Relaxed structures from a DFT study of these cases:
- an N vacancy with added O near the interface of Si3N4 on the polar faces of GaN
- an N vacancy near the interface of Si3N4 on the polar faces of GaN

They can include metastable forms and reference structures, such as a clean host or a free molecule. Learned potentials proposed many of the starting structures, and made any amorphous part.

A periodic cell (Ga75H21N145OSi50, net moment 1 μB), relaxed in r2SCAN:
292
Lattice="11.4786 0 0 -0.4415 11.4701 0 -0.2932 -0.2245 23.9293" pbc="T T T"
H 7.307 10.315 0.022
N 10.176 1.225 0.406
N 0.068 6.627 0.546
N 9.211 4.431 0.69
N 7.041 1.982 0.803
N 0.758 3.55 0.798
N 6.203 5.025 0.784
N 3.098 5.785 0.848
N 2.204 8.864 0.833
N 10.585 9.653 0.781
N 4.335 11.098 0.802
N 1.748 0.451 0.851
N 3.974 2.73 0.93
N 8.35 7.387 0.935
N 5.297 8.091 0.904
N 7.449 10.417 1.015
Ga 8.786 2.508 1.245
Ga 0.429 1.669 1.335
Ga 10.181 7.858 1.35
Ga 9.265 10.981 1.314
Ga 2.614 4.079 1.4
Ga 10.984 4.883 1.427
Ga 4.789 6.272 1.419
Ga 1.823 7.034 1.359
Ga 0.89 10.201 1.387
Ga 6.564 0.291 1.45
Ga 3.43 0.924 1.473
Ga 5.795 3.215 1.468
Ga 7.902 5.599 1.49
Ga 3.951 9.346 1.506
Ga 7.029 8.631 1.565
N 0.383 1.744 3.323
N 8.833 2.515 3.271
N 10.999 4.84 3.341
N 1.724 7.097 3.345
N 10.142 7.859 3.311
N 9.251 10.946 3.296
N 6.565 0.21 3.405
N 3.507 0.959 3.422
N 5.71 3.283 3.411
N 2.594 4.008 3.371
N 7.915 5.569 3.402
N 4.844 6.325 3.388
N 3.939 9.373 3.422
N 0.848 10.133 3.36
N 7.031 8.623 3.469
Ga 1.712 0.462 3.985
Ga 10.124 1.245 3.991
Ga 7.054 2.003 3.978
Ga 3.932 2.753 4.016
Ga 0.837 3.511 3.984
Ga 9.244 4.275 3.99
Ga 6.14 5.054 4.041
Ga 3.049 5.805 3.97
Ga -0.02 6.611 4.015
Ga 8.387 7.355 4.026
Ga 2.15 8.868 4.022
Ga 10.564 9.659 3.975
Ga 7.486 10.438 4.009
Ga 5.256 8.091 4.062
Ga 4.375 11.168 4.063
N 7.033 1.992 5.943
N 0.832 3.515 5.945
N 9.238 4.28 5.939
N 3.042 5.809 5.94
N 10.552 9.655 5.935
N 1.709 0.464 5.96
N 10.116 1.23 5.956
N 3.924 2.754 5.973
N 6.139 5.046 5.977
N -0.044 6.589 5.961
N 8.368 7.355 5.965
N 5.248 8.102 5.995
N 2.15 8.881 5.97
N 7.477 10.421 5.961
N 4.367 11.166 6.005
Ga 6.582 0.213 6.605
Ga 3.467 0.976 6.616
Ga 0.402 1.738 6.622
Ga 8.788 2.498 6.592
Ga 5.695 3.251 6.591
Ga 2.597 4.029 6.596
Ga 11.005 4.793 6.588
Ga 7.91 5.562 6.569
Ga 4.801 6.307 6.602
Ga 1.734 7.09 6.591
Ga 10.127 7.886 6.603
Ga 7.024 8.632 6.58
Ga 3.914 9.378 6.612
Ga 0.831 10.159 6.62
Ga 9.238 10.917 6.611
N 8.773 2.5 8.543
N 5.68 3.24 8.543
N 11.007 4.793 8.541
N 7.895 5.571 8.505
N 4.798 6.292 8.548
N 1.73 7.092 8.533
N 7.008 8.631 8.523
N 6.561 0.197 8.564
N 3.459 0.973 8.574
N 0.402 1.732 8.597
N 2.589 4.022 8.556
N 10.123 7.91 8.552
N 3.904 9.361 8.552
N 0.83 10.154 8.592
N 9.227 10.912 8.572
Ga 9.219 4.304 9.127
Ga -0.042 6.604 9.137
Ga 8.347 7.36 9.122
Ga 5.244 8.086 9.141
Ga 10.099 1.23 9.197
Ga 7.004 1.982 9.189
Ga 3.91 2.755 9.215
Ga 0.846 3.517 9.241
Ga 6.14 5.021 9.155
Ga 3.023 5.803 9.198
Ga 2.145 8.862 9.22
Ga 7.456 10.4 9.19
Ga 4.329 11.145 9.174
Ga 1.721 0.448 9.282
Ga 10.559 9.684 9.285
N 9.202 4.34 11.05
N 8.347 7.38 11.036
N 10.068 1.242 11.137
N 6.145 4.985 11.105
N 3.006 5.801 11.144
N -0.058 6.636 11.057
N 5.246 8.046 11.076
N 4.279 11.094 11.11
N 6.995 1.959 11.158
N 3.901 2.759 11.171
N 0.831 3.527 11.239
N 2.147 8.833 11.177
N 7.432 10.393 11.157
N 1.726 0.43 11.268
N 10.559 9.744 11.318
Ga 6.478 0.152 11.716
Ga 8.776 2.563 11.692
Ga 10.963 4.867 11.65
Ga 7.874 5.624 11.71
Ga 4.799 6.248 11.702
Ga 10.093 7.899 11.732
Ga 6.997 8.586 11.703
Ga 3.932 9.282 11.749
Ga 5.673 3.219 11.778
Ga 1.676 7.051 11.813
Ga 3.499 0.967 11.859
Ga 0.355 1.711 11.852
Ga 2.605 4.052 11.922
Ga 9.127 10.999 11.868
Ga 0.932 10.105 12.008
H 3.791 1.131 13.449
H 0.21 1.51 13.388
N 6.085 -0.029 13.545
N 8.926 2.945 13.544
N 10.782 5.195 13.581
N 8.07 5.771 13.627
N 5.002 6.088 13.599
N 9.984 7.816 13.629
N 6.968 8.274 13.592
N 1.39 7.122 13.734
N 4.046 8.669 13.74
N 2.942 4.261 13.798
N 9.003 -0.018 13.929
N 5.567 3.126 13.866
H -0.026 4.531 14.001
N 1.567 9.812 13.955
H 6.538 3.368 14.099
Si 9.136 4.566 14.074
Si 8.386 7.413 14.144
H 4.254 9.606 14.122
Si 5.478 7.598 14.189
Si -0.23 6.83 14.258
H 0.434 2.648 14.434
Si 4.546 4.637 14.358
Si 2.372 8.328 14.478
H 9.306 10.958 14.475
Si 5.562 1.307 14.561
Si 6.938 11.157 14.621
Si 8.807 1.703 14.698
N 0.536 3.386 15.136
Si 0.887 10.587 15.247
N 7.229 1.358 15.272
Si 2.159 3.889 15.261
N 1.503 0.794 15.515
N 9.188 4.316 15.741
N 10.658 10.623 15.65
N 4.624 0.436 15.9
N 10.078 1.822 15.884
N 3.342 2.72 15.854
N 5.662 7.63 15.901
N 8.444 7.844 15.853
N 6.564 10.155 15.931
N -0.402 6.775 16.006
N 4.689 4.814 16.093
Si 10.599 3.443 16.155
N 2.778 8.03 16.168
Si -0.13 0.785 16.257
Si 2.998 1.161 16.297
H 9.036 5.107 16.353
N 1.936 5.24 16.387
Si 7.006 8.563 16.438
Si 9.788 7.568 16.883
Si 4.347 7.91 16.901
N 1.268 10.02 16.896
Si 5.234 10.845 16.915
Si 4.511 3.324 16.986
H 6.38 2.03 17.068
Si 0.486 5.737 17.142
Si 3.423 5.374 17.204
Si -0.389 10.179 17.277
N 4.218 9.558 17.538
N 11.062 4.192 17.596
Si 2.483 9.151 17.609
N 5.659 2.339 17.726
H 6.789 6.045 17.823
N 10.288 8.893 17.919
N -0.193 0.296 17.974
N 2.586 1.331 17.957
N 9.382 6.421 18.074
N 4.027 6.683 18.103
N 6.794 0.093 18.175
N 3.463 3.981 18.203
N 7.023 8.725 18.15
H 2.035 0.587 18.357
H 8.674 2.175 18.484
N 0.59 6.724 18.585
Si 7.905 5.998 18.779
Si 7.3 10.317 18.862
N 9.553 2.193 18.997
Si 2.667 2.71 18.972
Si 10.022 3.869 19.01
Si 5.881 1.259 19.164
Si 10.225 0.655 19.319
N 8.337 4.432 19.307
N 2.076 8.839 19.349
Si 10.55 6.482 19.362
N 8.905 10.618 19.434
Si 10.074 9.271 19.616
Si 6.45 8.097 19.729
Si 4.251 6.249 19.825
Si 1.588 7.243 19.942
N 4.916 -0.047 19.985
N 1.28 2.984 20.011
N 5.421 4.902 20.141
N 10.902 4.938 20.058
N 3.793 2.329 20.186
N 7.483 6.857 20.242
N 2.535 5.821 20.277
N 9.89 7.746 20.304
N 4.846 7.896 20.289
N 6.576 9.734 20.312
N 6.413 2.471 20.354
Si 7.123 4.04 20.42
N 2.078 0.329 20.566
Si 1.092 4.618 20.615
N -0.073 9.874 20.581
Si 1.674 10.061 20.598
Si 4.93 3.373 20.766
Si 4.73 9.733 20.812
Si 3.719 0.767 20.859
N 10.8 0.893 20.99
Si 0.922 1.531 20.964
H -0.463 10.678 21.084
Si 8.688 7.366 21.463
H 0.136 8.182 21.524
N 0.7 7.331 21.562
N 3.094 9.894 21.695
Si 7.21 10.07 21.908
N 8.283 0.264 22.147
N 7.395 4.358 22.143
N 0.736 4.746 22.321
N 8.187 8.743 22.301
Si 9.721 1.24 22.445
N 4.746 3.654 22.444
N 9.563 6.039 22.372
N 5.493 10.111 22.413
H 7.488 0.793 22.525
N 4.084 0.955 22.523
O 1.009 2.008 22.517
N 9.983 3.027 22.487
H 5.567 6.192 22.59
Si -0.149 6.207 22.66
Si 8.953 4.423 22.837
Si 0.183 3.305 23.024
Si 5.896 4.8 22.961
Si 4.042 10.828 22.983
Si 3.672 2.512 23.131
H 1.975 8.644 23.74
H 10.229 9.416 23.689
H 5.04 7.929 23.814
H 7.996 7.308 23.852

A periodic cell (Ga75H21N145OSi50, charge -1), relaxed in r2SCAN:
292
Lattice="11.4786 0 0 -0.4415 11.4701 0 -0.2932 -0.2245 23.9293" pbc="T T T"
H 7.385 10.366 0.026
N 10.182 1.223 0.406
N 0.086 6.599 0.524
N 0.873 3.484 0.737
N 9.25 4.414 0.661
N 1.788 0.456 0.799
N 7.065 1.981 0.827
N 6.235 5.043 0.808
N 2.229 8.845 0.825
N 10.609 9.646 0.773
N 4.356 11.078 0.822
N 3.137 5.762 0.874
N 8.381 7.387 0.932
N 5.322 8.088 0.92
N 4.078 2.707 1.003
N 7.477 10.419 1.027
Ga 8.83 2.501 1.181
Ga 0.436 1.652 1.286
Ga 11.049 4.809 1.315
Ga 1.84 7.007 1.332
Ga 10.214 7.838 1.332
Ga 9.293 10.992 1.312
Ga 2.688 4.048 1.435
Ga 4.823 6.273 1.439
Ga 0.918 10.201 1.354
Ga 6.589 0.289 1.454
Ga 3.461 0.91 1.488
Ga 5.872 3.233 1.519
Ga 7.962 5.591 1.472
Ga 3.971 9.33 1.515
Ga 7.061 8.63 1.554
N 0.411 1.729 3.3
N 8.859 2.505 3.26
N 11.041 4.81 3.274
N 1.748 7.086 3.332
N 10.171 7.849 3.301
N 0.874 10.131 3.338
N 9.277 10.936 3.301
N 6.586 0.203 3.413
N 3.527 0.947 3.434
N 2.633 3.995 3.394
N 7.951 5.563 3.395
N 4.873 6.32 3.407
N 3.959 9.363 3.431
N 5.75 3.283 3.451
N 7.056 8.618 3.466
Ga 1.729 0.455 3.979
Ga 10.15 1.242 3.973
Ga 7.097 1.994 3.979
Ga 3.969 2.741 4.026
Ga 0.861 3.496 3.962
Ga 9.286 4.262 3.955
Ga 6.179 5.057 4.049
Ga 3.074 5.801 3.968
Ga 0.003 6.579 3.977
Ga 8.416 7.348 4.013
Ga 2.165 8.858 4.009
Ga 10.591 9.649 3.959
Ga 7.511 10.431 4.004
Ga 5.284 8.088 4.064
Ga 4.398 11.158 4.065
N 10.135 1.223 5.949
N 0.85 3.506 5.933
N 9.26 4.275 5.922
N 3.059 5.804 5.941
N -0.028 6.576 5.938
N 10.571 9.648 5.926
N 1.724 0.458 5.957
N 7.054 1.984 5.95
N 3.945 2.746 5.982
N 6.16 5.044 5.986
N 8.385 7.351 5.958
N 5.265 8.099 5.999
N 2.163 8.874 5.963
N 7.493 10.415 5.96
N 4.383 11.16 6.009
Ga 6.599 0.208 6.604
Ga 3.482 0.969 6.615
Ga 0.416 1.733 6.614
Ga 8.809 2.494 6.582
Ga 5.716 3.246 6.589
Ga 2.612 4.023 6.588
Ga 11.022 4.785 6.574
Ga 7.934 5.556 6.56
Ga 4.817 6.303 6.6
Ga 1.744 7.082 6.578
Ga 10.147 7.877 6.586
Ga 7.042 8.627 6.576
Ga 3.926 9.371 6.608
Ga 0.844 10.152 6.612
Ga 9.256 10.912 6.6
N 8.782 2.498 8.538
N 5.689 3.238 8.544
N 11.016 4.79 8.532
N 7.905 5.567 8.499
N 4.805 6.289 8.548
N 1.735 7.089 8.525
N 10.131 7.906 8.541
N 7.015 8.629 8.521
N 3.908 9.358 8.548
N 6.567 0.194 8.565
N 3.466 0.97 8.573
N 0.409 1.729 8.591
N 2.596 4.019 8.552
N 0.836 10.151 8.586
N 9.234 10.909 8.566
Ga 9.228 4.302 9.121
Ga -0.036 6.601 9.13
Ga 8.355 7.358 9.113
Ga 5.249 8.083 9.136
Ga 10.106 1.227 9.192
Ga 7.011 1.98 9.187
Ga 3.917 2.753 9.213
Ga 0.852 3.515 9.236
Ga 6.148 5.019 9.151
Ga 3.028 5.8 9.194
Ga 2.149 8.859 9.215
Ga 7.462 10.399 9.188
Ga 4.335 11.142 9.172
Ga 1.726 0.445 9.276
Ga 10.564 9.681 9.278
N 9.202 4.342 11.043
N -0.061 6.636 11.05
N 8.343 7.382 11.028
N 10.065 1.241 11.133
N 6.144 4.985 11.104
N 3.002 5.801 11.141
N 5.24 8.045 11.072
N 4.276 11.094 11.108
N 6.992 1.96 11.156
N 3.899 2.76 11.17
N 0.828 3.527 11.234
N 2.142 8.834 11.172
N 7.426 10.395 11.157
N 1.72 0.429 11.257
N 10.555 9.745 11.312
Ga 10.961 4.868 11.65
Ga 6.472 0.156 11.722
Ga 8.773 2.566 11.689
Ga 7.873 5.626 11.704
Ga 4.796 6.247 11.702
Ga 10.088 7.901 11.726
Ga 6.99 8.587 11.697
Ga 3.927 9.283 11.747
Ga 0.353 1.71 11.847
Ga 5.669 3.22 11.781
Ga 1.671 7.052 11.812
Ga 3.489 0.966 11.859
Ga 2.601 4.051 11.925
Ga 9.121 11 11.87
Ga 0.927 10.107 12.007
H 3.74 1.123 13.443
H 0.212 1.509 13.383
N 6.065 -0.012 13.549
N 8.912 2.954 13.537
N 10.77 5.202 13.575
N 8.059 5.779 13.619
N 4.987 6.091 13.6
N 9.967 7.824 13.62
N 6.948 8.277 13.583
N 1.373 7.134 13.727
N 4.029 8.677 13.733
N 2.924 4.264 13.802
N 8.986 -0.01 13.927
N 5.548 3.133 13.871
H -0.041 4.539 14.006
N 1.546 9.824 13.951
H 6.518 3.377 14.109
Si 9.124 4.574 14.07
Si 8.368 7.423 14.14
H 4.239 9.612 14.118
Si 5.459 7.604 14.188
Si -0.247 6.84 14.254
H 0.416 2.655 14.437
Si 4.525 4.643 14.366
Si 2.352 8.34 14.479
H 9.288 10.97 14.48
Si 5.552 1.32 14.581
Si 6.921 11.171 14.625
Si 8.792 1.714 14.698
N 0.514 3.398 15.133
Si 0.868 10.598 15.248
N 7.217 1.372 15.274
Si 2.137 3.896 15.268
N 1.487 0.804 15.524
N 10.638 10.636 15.646
N 9.169 4.325 15.734
N 8.42 7.863 15.841
N 4.604 0.45 15.907
N 10.069 1.831 15.865
N 3.314 2.725 15.865
N 5.638 7.647 15.895
N 6.542 10.174 15.935
N -0.425 6.789 15.996
N 4.661 4.819 16.099
Si 10.576 3.45 16.159
N 2.753 8.046 16.162
Si -0.149 0.795 16.256
Si 2.975 1.168 16.321
H 9.014 5.112 16.35
N 1.912 5.255 16.382
Si 6.982 8.58 16.437
Si 9.764 7.586 16.873
Si 4.317 7.922 16.897
N 1.244 10.023 16.89
Si 5.21 10.861 16.93
Si 4.477 3.333 17
H 6.374 2.065 17.123
Si 0.462 5.753 17.143
Si 3.391 5.379 17.215
Si -0.411 10.194 17.277
N 4.191 9.569 17.536
N 11.043 4.204 17.592
Si 2.457 9.17 17.627
N 5.616 2.351 17.746
H 6.773 6.039 17.789
N 10.254 8.912 17.909
N -0.199 0.316 17.971
N 2.562 1.323 17.988
N 9.357 6.434 18.053
N 4.003 6.694 18.094
N 6.991 8.745 18.142
N 6.733 0.105 18.198
N 3.422 3.983 18.21
H 1.934 0.619 18.351
N 0.566 6.766 18.567
Si 7.88 5.999 18.756
Si 7.264 10.338 18.87
N 9.551 2.208 18.959
Si 2.641 2.708 19.008
Si 9.996 3.881 19.008
H 8.549 2.212 19.123
Si 5.81 1.28 19.196
Si 10.228 0.672 19.326
N 8.312 4.446 19.313
Si 10.523 6.513 19.344
N 2.042 8.889 19.364
N 8.876 10.645 19.412
Si 10.035 9.291 19.61
Si 6.417 8.104 19.714
Si 4.209 6.259 19.824
Si 1.553 7.285 19.946
N 4.853 -0.054 20.011
N 1.256 3.014 20.013
N 10.875 4.977 20.026
N 3.817 2.317 20.18
N 5.365 4.916 20.152
N 7.451 6.862 20.206
N 2.501 5.86 20.257
N 9.849 7.766 20.291
N 4.81 7.903 20.276
N 6.543 9.73 20.31
N 6.423 2.498 20.364
Si 7.103 4.095 20.453
Si 1.052 4.653 20.581
N -0.115 9.912 20.561
Si 1.618 10.128 20.641
N 2.006 0.413 20.754
Si 4.93 3.379 20.79
Si 4.682 9.716 20.814
Si 3.679 0.779 20.919
N 10.753 0.865 21.016
H -0.517 10.734 21.044
Si 0.801 1.66 21.142
Si 8.657 7.332 21.454
H 0.08 8.176 21.527
N 0.658 7.337 21.552
N 3.05 9.901 21.716
Si 7.164 10.01 21.92
N 7.323 4.553 22.132
N 8.226 0.175 22.164
N 9.539 2.93 22.263
N 0.689 4.742 22.276
N 8.135 8.685 22.312
H 7.41 0.745 22.408
Si 9.597 1.279 22.377
N 9.54 6.026 22.352
N 5.453 10.027 22.422
N 4.829 3.615 22.48
N 4.174 0.933 22.558
Si -0.189 6.169 22.634
H 5.353 6.212 22.658
O 2.424 2.93 22.77
Si 8.905 4.374 22.779
Si 0.826 3.165 22.93
Si 5.858 4.86 22.981
Si 4.043 10.79 23
Si 3.869 2.455 23.228
H 2.009 8.632 23.733
H 10.247 9.418 23.681
H 8.027 7.312 23.848
H 5.058 7.925 23.829

A periodic cell (Ga75H21N145OSi50, charge -1), relaxed in r2SCAN:
292
Lattice="11.4786 0 0 -0.4415 11.4701 0 -0.2932 -0.2245 23.9293" pbc="T T T"
H 7.307 10.319 0.03
N 10.185 1.227 0.417
N 0.067 6.633 0.549
N 9.212 4.441 0.694
N 7.071 1.979 0.813
N 0.742 3.551 0.815
N 6.207 5.028 0.788
N 2.208 8.869 0.838
N 10.592 9.658 0.789
N 4.348 11.102 0.814
N 1.762 0.454 0.887
N 4.005 2.726 0.943
N 3.1 5.799 0.863
N 8.354 7.391 0.94
N 5.302 8.094 0.91
N 7.456 10.417 1.022
Ga 8.807 2.51 1.243
Ga 0.433 1.668 1.338
Ga 2.628 4.06 1.334
Ga 10.183 7.863 1.35
Ga 9.269 10.991 1.313
Ga 5.794 3.2 1.436
Ga 10.982 4.887 1.43
Ga 4.796 6.27 1.416
Ga 1.824 7.039 1.358
Ga 0.899 10.206 1.395
Ga 6.57 0.297 1.451
Ga 3.454 0.951 1.464
Ga 7.9 5.599 1.489
Ga 3.957 9.354 1.504
Ga 7.033 8.634 1.567
N 0.387 1.746 3.334
N 8.842 2.52 3.281
N 11.001 4.846 3.348
N 1.724 7.103 3.349
N 10.144 7.864 3.316
N 9.255 10.949 3.302
N 6.571 0.212 3.411
N 3.514 0.96 3.431
N 5.723 3.287 3.407
N 2.597 4.012 3.354
N 7.92 5.574 3.406
N 4.85 6.328 3.392
N 3.943 9.376 3.425
N 0.851 10.133 3.371
N 7.035 8.626 3.474
Ga 1.721 0.466 3.977
Ga 10.129 1.25 3.992
Ga 7.059 2.01 3.969
Ga 3.939 2.763 3.993
Ga 0.849 3.517 3.972
Ga 9.248 4.279 3.99
Ga 6.144 5.052 4.034
Ga 3.051 5.8 3.95
Ga -0.017 6.615 4.015
Ga 8.39 7.357 4.025
Ga 2.156 8.871 4.022
Ga 10.566 9.663 3.975
Ga 7.49 10.442 4.008
Ga 5.259 8.092 4.06
Ga 4.38 11.173 4.06
N 7.037 1.993 5.945
N 0.835 3.518 5.944
N 9.24 4.284 5.945
N 3.044 5.811 5.934
N 10.554 9.657 5.94
N 1.712 0.466 5.962
N 10.118 1.231 5.963
N 3.928 2.758 5.966
N 6.143 5.049 5.978
N -0.043 6.592 5.965
N 8.37 7.357 5.968
N 5.251 8.104 5.998
N 2.154 8.883 5.974
N 7.48 10.422 5.965
N 4.371 11.167 6.008
Ga 6.585 0.216 6.601
Ga 3.471 0.981 6.606
Ga 0.406 1.741 6.616
Ga 8.789 2.5 6.589
Ga 5.696 3.253 6.582
Ga 2.601 4.031 6.586
Ga 11.008 4.794 6.584
Ga 7.911 5.565 6.567
Ga 4.801 6.308 6.594
Ga 1.738 7.09 6.585
Ga 10.13 7.888 6.603
Ga 7.026 8.634 6.578
Ga 3.917 9.38 6.61
Ga 0.834 10.162 6.616
Ga 9.24 10.919 6.61
N 8.773 2.501 8.545
N 5.681 3.242 8.541
N 11.008 4.795 8.541
N 7.895 5.572 8.506
N 4.799 6.293 8.546
N 1.731 7.092 8.532
N 7.009 8.632 8.524
N 6.562 0.198 8.565
N 3.46 0.974 8.571
N 0.403 1.733 8.596
N 2.591 4.023 8.553
N 10.123 7.911 8.555
N 3.905 9.361 8.552
N 0.83 10.154 8.593
N 9.228 10.912 8.575
Ga 9.22 4.306 9.123
Ga -0.041 6.605 9.135
Ga 8.347 7.361 9.121
Ga 5.245 8.086 9.138
Ga 10.101 1.231 9.193
Ga 7.003 1.983 9.186
Ga 3.911 2.756 9.21
Ga 0.848 3.518 9.236
Ga 6.14 5.021 9.151
Ga 3.024 5.803 9.194
Ga 2.146 8.863 9.217
Ga 7.455 10.401 9.189
Ga 4.329 11.147 9.171
Ga 1.722 0.449 9.276
Ga 10.56 9.685 9.284
N 9.201 4.341 11.047
N 8.346 7.38 11.037
N 10.066 1.241 11.135
N 6.145 4.984 11.104
N 3.006 5.801 11.142
N -0.059 6.636 11.056
N 5.245 8.045 11.076
N 4.278 11.094 11.109
N 6.992 1.959 11.156
N 3.9 2.759 11.168
N 0.83 3.527 11.236
N 2.147 8.832 11.175
N 7.429 10.393 11.158
N 1.723 0.429 11.263
N 10.558 9.744 11.32
Ga 10.962 4.867 11.648
Ga 6.475 0.153 11.718
Ga 8.773 2.564 11.686
Ga 7.873 5.623 11.709
Ga 4.798 6.247 11.701
Ga 10.091 7.899 11.732
Ga 6.996 8.586 11.703
Ga 3.931 9.282 11.748
Ga 0.355 1.71 11.847
Ga 5.67 3.219 11.777
Ga 1.675 7.05 11.812
Ga 3.495 0.966 11.858
Ga 2.604 4.051 11.92
Ga 9.125 10.999 11.869
Ga 0.933 10.104 12.006
H 3.771 1.125 13.443
H 0.209 1.511 13.383
N 6.081 -0.025 13.547
N 8.919 2.946 13.537
N 10.778 5.193 13.578
N 8.068 5.77 13.627
N 5.002 6.087 13.598
N 9.981 7.814 13.629
N 6.965 8.273 13.592
N 1.386 7.119 13.731
N 4.045 8.666 13.738
N 2.94 4.263 13.795
N 8.999 -0.021 13.924
N 5.564 3.126 13.867
N 1.572 9.806 13.948
H -0.03 4.528 14
H 6.535 3.369 14.099
Si 9.134 4.564 14.074
Si 8.383 7.412 14.148
H 4.25 9.602 14.123
Si 5.476 7.597 14.191
Si -0.233 6.827 14.258
H 0.436 2.649 14.428
Si 4.542 4.638 14.359
Si 2.371 8.322 14.479
H 9.303 10.956 14.47
Si 5.566 1.31 14.572
Si 6.935 11.156 14.624
Si 8.806 1.702 14.691
N 0.536 3.387 15.129
Si 0.891 10.581 15.24
N 7.232 1.359 15.271
Si 2.157 3.892 15.26
N 1.505 0.789 15.5
N 10.66 10.615 15.628
N 9.187 4.31 15.74
N 3.337 2.722 15.85
N 4.62 0.44 15.899
N 10.085 1.819 15.859
N 5.657 7.631 15.9
N 8.438 7.841 15.856
N 6.561 10.159 15.936
N -0.406 6.771 16.002
N 4.681 4.818 16.092
Si -0.13 0.778 16.235
Si 10.6 3.438 16.153
N 2.774 8.023 16.166
Si 2.992 1.164 16.293
H 9.033 5.098 16.356
N 1.934 5.245 16.379
Si 7 8.564 16.445
Si 9.785 7.562 16.884
Si 4.342 7.908 16.905
N 1.264 10.013 16.888
Si 5.226 10.851 16.926
Si 4.504 3.328 16.986
H 6.388 2.046 17.093
Si 0.486 5.736 17.142
Si 3.415 5.375 17.209
Si -0.396 10.176 17.261
N 4.206 9.558 17.529
N 11.069 4.189 17.589
Si 2.476 9.148 17.613
N 5.65 2.352 17.729
H 6.797 6.042 17.824
N -0.201 0.295 17.945
N 2.567 1.33 17.948
N 10.284 8.891 17.908
N 9.387 6.414 18.075
N 4.024 6.68 18.107
N 6.749 0.101 18.188
N 3.447 3.979 18.199
N 7.001 8.728 18.152
H 2.026 0.582 18.355
H 8.596 2.205 18.563
N 0.595 6.725 18.58
Si 7.907 5.999 18.787
N 9.541 2.201 18.933
Si 7.27 10.326 18.864
Si 2.69 2.693 18.984
Si 10.021 3.869 19.001
Si 5.807 1.278 19.194
Si 10.202 0.658 19.274
N 8.346 4.438 19.318
Si 10.559 6.474 19.367
N 2.075 8.835 19.351
N 8.889 10.618 19.397
Si 10.065 9.272 19.605
Si 6.444 8.1 19.737
Si 4.259 6.235 19.836
Si 1.591 7.238 19.944
N 4.896 -0.085 20.009
N 10.925 4.923 20.048
N 3.907 2.267 20.096
N 1.34 2.969 20.068
N 5.424 4.885 20.137
N 7.484 6.864 20.241
N 2.539 5.817 20.284
N 9.89 7.745 20.296
N 4.844 7.887 20.298
N 6.574 9.732 20.32
N 6.45 2.463 20.366
Si 7.131 4.037 20.43
N 2.076 0.329 20.574
Si 1.117 4.608 20.642
N -0.078 9.877 20.566
Si 1.676 10.059 20.608
Si 4.956 3.352 20.803
Si 4.72 9.726 20.836
Si 3.719 0.756 20.896
N 10.774 0.893 20.919
Si 0.904 1.509 20.98
H -0.472 10.691 21.05
Si 8.689 7.371 21.464
H 0.129 8.172 21.516
N 0.696 7.324 21.556
N 3.084 9.88 21.717
Si 7.211 10.08 21.914
N 7.396 4.381 22.143
N 8.303 0.265 22.152
N 0.717 4.74 22.33
N 8.193 8.75 22.299
Si 9.752 1.251 22.425
N 9.561 6.048 22.371
N 5.494 10.114 22.427
H 7.516 0.799 22.54
N 4.068 0.982 22.543
N 9.97 3.041 22.487
N 4.764 3.631 22.461
O 0.794 1.863 22.565
H 5.557 6.19 22.598
Si -0.156 6.202 22.663
Si 8.95 4.427 22.837
Si 0.192 3.288 23.039
Si 5.885 4.791 22.962
Si 4.046 10.867 22.992
Si 3.469 2.605 23.095
H 1.982 8.658 23.746
H 10.239 9.424 23.696
H 5.046 7.934 23.82
H 7.998 7.307 23.857
